DFT results

[HSE] Li₃Mg₂NbO₆ (space group Fddd, orthorhombic): volume = 9.2 Å³ per atom